crystal & symmetry & method & calculated density [g/cm³] & energy above the lowest-energy combination of other phases [meV atom⁻¹] & cohesive energy (E$_{coh}$) [eV atom⁻¹] \\
\hline
O$_4$Si$_3$ & P2 & r2SCAN & 2.52 & 37 & 6.18 \\